r2SCAN gives Mg at the Σ13 (510)[001] symmetric tilt grain boundary in fcc Cu (substituting on the most open Cu site, one solute atom per 0.98 nm²) (remark: this method missed its lab check) an energy of the segregated solute minus that of the solute on a substitutional site in bulk Cu of -1.03 eV.

r2SCAN-D4/SMD//B3LYP-D4 predicts that W-O cleavage by aqueous HO2⁻ (O-O bond preserved) in a WO2(OH)-OWO2OH cluster representing WO3 (3 extra explicit H2O, [etchant] = 1 M, incoming ligand coordinates to the metal first) (remark: this method missed its lab check; the change with temperature is unreliable; rough, as its top isn't a saddle; the metal has fewer neighbors than in many solids, so may react far more easily than its film; the metal may hold too few waters; ωB97M-V's barriers on metals are below measured ones; forms with a further bridge, which can be much lower, were left out) has a log10 of the pseudo-first-order Eyring rate constant per bond in s⁻¹ at 80 °C and 1 mol/L etchant of 9.2.

RPBE//rev-vdW-DF2 predicts that MoNCl* dissociation to MoN* and Cl* on the Mo/N termination of β-Mo2N(001) (remark: this method puts whole depositions too far uphill) has a reaction energy at infinite separation of the adsorbed species of 0.86 eV.

PBEsol (partly with r2SCAN force constants) + T-matrix and Boltzmann transport predicts that Pt on In's site in ZnInGaO4 (space group R3m) (ordered model, charge +1, no free-carrier scattering, 1e20 defects/cm³) (remark: the same calculation in r2SCAN missed its lab check on dopants that give free carriers; the defect's scattering is probably a little low; the real, disordered material conducts heat much less well) has an in-plane (⊥ c) lattice thermal conductivity at 300 K of 23.1 W/(m·K) and a phonon thermal conductivity parallel to the c-axis at T = 300 K of 17.4 W/(m·K).

r2SCAN+rVV10 predicts that t-HfO2:Ba (P42/nmc) with 3.12% Ba on the cation sublattice and 1.56% charge-compensating V_O on the O sublattice (epitaxial constraint: polar phase (001), biaxial strain +1%, orientation of lowest energy for this phase, 1 SQS, Hf31BaO63) (remark: not checked against measurements; the tetragonal cell is distorted, and is tetragonal only on average) has a mean high-frequency relative permittivity of 4.69.

RPBE//rev-vdW-DF2 predicts that the Langmuir–Hinshelwood step RhCl(CO)2* + AlH2* → Rh(CO)2* + AlH2Cl* on Rh(111) (remark: this method puts whole depositions too far uphill; a bond is so stretched that an adsorbate may be little more than its pieces) has a reaction energy at infinite separation of the adsorbed species of -1.04 eV.

optB88-vdW//rev-vdW-DF2 predicts that Al(CH3CH(CH2)CH3)Cl(ads) → Al(CH3CH(CH2)CH3)(ads) + Cl(ads) on γ-TiAl(110) (Al termination) (remark: this method puts whole depositions too far uphill) has a reaction energy at infinite separation of the adsorbed species of 0.15 eV.

B3LYP-D4/C-PCM gives the third intermediate in the aqueous cleavage of the Si-N bond of Si(NHSiH3)2F-NHSiH3 (a cluster model of silicon nitride) by water (helped by H2PO4⁻) (3 further explicit waters, etchant at 1 mol/L, associative path; at this point: adduct) a Si-N bond distance (bond to the leaving group) of 1.756 Å, a Si–O bond distance (new bond) of 1.687 Å and a ∠(new ligand–central atom–leaving group) of 118 deg.

optB88-vdW on rev-vdW-DF2 geometries gives an ordered monolayer of the silanetriol C12H12O3Si (O-H* + R-Si(OH)3 → O-Si(OH)2R* + H2O, R = biphenyl-4-yl) on β-Si3N4(0001) surface with 6.0 OH/nm² and 6.0 NH/nm² (remark: not checked against measurements; the silanes aren't cross-linked; a small difference, which magnifies errors) an energy change per molecule added on taking the packing density from 2.00 to 4.00 per nm² (negative if energy is released) of -1.0 eV.

PBEsol on HSE06 geometries gives an Al atom occupying a Si lattice site neighboring a C atom occupying a Si lattice site (AlSi–CSi) in α-quartz SiO2 (space group P3221, #154) (charge +1, spin 1, about C1 symmetry, nucleus: Si with 4 O at 1.60 to 1.66 Å, 1.66 Å from the atom with the most spin) an atomic spin population (Voronoi partitioning) of -0.008 electrons.

RPBE gives gold cluster (n = 5) on a bare ZrN(100) substrate (putative global minimum, unreacted with the surface) (remark: the same calculation in r2SCAN+rVV10 missed its lab check; a larger cell may hold a lower, longer shape; the program warned about an electronic state) a reaction energy for cluster(N) → cluster(N−1) + isolated adatom, all adsorbed of -0.02 eV.

transition-state theory on rev-vdW-DF2//r2SCAN+rVV10 predicts that the reaction HfCl4 → HfCl3* + Cl* on Ru(0001)-(2×2)-O (0.25 ML, hcp sites) (supercell area 1.01 nm², p_gas = 10 Pa) (remark: this method missed its lab check on sticking probabilities) has an Arrhenius activation energy at 250 °C, relative to the adsorbed state of 0.39 eV, a log10 of the rate constant from the adsorbed state in s⁻¹ at 250 °C of 9.0, a log10 of the reverse rate constant in s⁻¹ at 250 °C of 9.0 and a log10 of the site-normalised forward rate (s⁻¹) at 250 °C, reverse step neglected of 4.1.

PBE0-D3(BJ)//ωB97X-D3(BJ) predicts that the gas-phase dipolar dissociation e⁻ + Ru(CO)3 → Ru(CO)2⁻ + CO⁺ + e⁻ (remark: not checked against measurements) has a minimum energy thermochemically required for the reaction at 0 K of 14.39 eV.

a collision-limit estimate on CCSD(T)//PBE0-D3(BJ) predicts that the gas-phase reaction ScMe3 → ScMe2 + Me (remark: not checked against measurements) has a log10 of an upper bound on the high-pressure rate constant in s⁻¹ at 200 °C of -15.7, a log10 of an upper bound on the high-pressure rate constant in s⁻¹ at 300 °C of -10.0 and a log10 of an upper bound on the high-pressure rate constant in s⁻¹ at 400 °C of -6.1.

PBE0-D3(BJ) gives gaseous [Zn(NHtBu)2]2 a dipole moment of 1.91 D, a HOMO eigenvalue of -5.59 eV, a computed HOMO–LUMO gap of 5.08 eV, a ZPE of 1451.9 kJ/mol, a S°(298 K) of 803 J/(mol K) and a wavenumber of the strongest IR-active mode in the harmonic approximation of 3125 cm^-1.

HSE06 gives As in an interstitial position (As_i) in h-BN (space group P63/mmc, #194) (remark: a lower state may be missing; a charge may not be stable; a further charge may be stable; this method missed its lab check) a highest stable charge q of 3 e.

LC-ωPBE-D3(BJ)/SMD//B3LYP-D4 predicts that the aqueous cleavage of the Zn-O bond of Zn(OH)(H2O)2-OZn(OH)(H2O)2 (a cluster model of an oxide of In, Ga, Zn or Sn, such as IGZO or ITO) by H3PO4 (3 further explicit waters, etchant at 1 mol/L, a path on which the metal first binds the new group) (remark: this method missed its lab check; the metal has fewer neighbors than in many solids, so may react far more easily than its film; the metal may hold too few waters; ωB97M-V's barriers on metals are below measured ones; forms with a further bridge, which can be much lower, were left out) has a Gibbs free energy barrier at 25 °C (largest rise from the reactants or any preceding minimum) of 23.6 kJ/mol and a log10 of the pseudo-first-order Eyring rate constant per bond in s⁻¹ at 25 °C and 1 mol/L etchant of 8.7.

HSE06 gives an O vacancy near the interface of amorphous Al2O3 on amorphous InGa3Zn2O8 (1.6 Å into the amorphous InGa3Zn2O8 from interface 2, at a site bonded to 1 Ga + 2 Zn) (remark: one site in one model; a metastable level; the glass itself may hold the carrier; this method missed its lab check) an Et − Ev (+1/0), a-InGa3Zn2O8 of 2.58 eV, a trap level (+1/0) below EC of a-InGa3Zn2O8 of 0.28 eV, an Et − Ev (+1/0), a-Al2O3 of 2.19 eV and a trap level (+1/0) below EC of a-Al2O3 of 3.24 eV.

PBE0-D3(BJ) predicts that the gas-phase reaction TaI5 + H2O → TaI4(OH) + HI (remark: not checked against measurements) has an enthalpy change of the reaction at 298 K of -2.4 kJ/mol and an entropy change of the reaction at 298 K and 1 bar of 17 J/(mol K).

PBEsol + Kubo-Greenwood predicts that randomly placed Mo vacancies in MoSi2 (space group I4/mmm) (5.8 per 100 lattice sites, or 17% of the Mo sites, atoms at rest, averaged over directions) (remark: not checked against measurements; the cells have too few levels near the Fermi level for a sure extrapolation; the true value may be far higher, owing to localization; it may even be an insulator; the host has few or slow carriers, so it may be off severalfold) has a ρ_res of 1290 micro-ohm cm and a residual resistivity per unit defect concentration of 220 μΩ cm per % of sites.

ωB97M(2) with measured sublimation enthalpies predicts that the reaction Mo(CH2CHCH2)Cp(CO)2(g) + 5 NH3(g) → Mo(s) + CH2CCH2(g) + 5 HCN(g) + 2 CO(g) + 8 H2(g) (remark: the same calculation in ωB97M-V missed its lab check) has a ΔH(298 K) of reaction of 10.95 eV.

r2SCAN ΔSCF on r2SCAN+rVV10 geometries gives a surface Ti atom (bonded to 8 Si, and to F of the adsorbate; 0.1 Å above the adsorbate-free surface's top heavy atom) beside adsorbed atomic F on bare, unpassivated (001) surface of the C54 polymorph of TiSi2 (surface coverage 0.64 nm⁻²) (remark: its lab check passed, but had no case like this; the thin slab distorts; the surface is metastable, as it has a lower form; its calibration, in a metal, may not carry over) a BE(Ti 2p3/2) relative to the Fermi edge with single-line experimental calibration of 454.51 eV.

HSE06 predicts that O interstitial in 2:1:2 (In:Ga:Zn) amorphous In-Ga-Zn oxide (at a site where it rests at charge 0 as a peroxide ion, with O bonded to Ga at 1.93 Å, In at 2.32 Å, In at 2.50 Å, and O bonded to Ga at 1.99 Å, Zn at 2.05 Å, Fermi level at the conduction band minimum, against ½O2) (remark: a learned potential made the glass; not checked against measurements, and a related check on crystals missed; a single hole may be bound too weakly; one site in one model; includes a lasting rearrangement of the glass) has an E_f (q = -1) of 0.67 eV.

r2SCAN gives a Zn atom (bonded to 5 O; to 4 O without the defect; 2.46 Å from the defect) at interstitial H (charge -1; as a hydroxyl; nearest metals Zn at 2.5 Å, Ga at 2.5 Å, In at 2.6 Å, Zn at 2.6 Å and Zn at 2.9 Å) in In-Ga-Zn oxide (amorphous, 1:3:6 metal atomic ratio) (remark: not checked against measurements; a learned potential made the glass; metals trap two of the electrons, and in HSE06 such forms are almost never as stable as charge +1; includes a lasting rearrangement of the glass; without the cell's charged background, about 0.2 eV higher per unit of positive charge; with the core hole its sign may differ) an initial-state Zn 1s core-level shift (CLS) from the mean Zn binding energy in the defect-free film of -0.05 eV and an initial-state ΔBE(Zn 1s) vs. the same atom without the defect of -0.41 eV.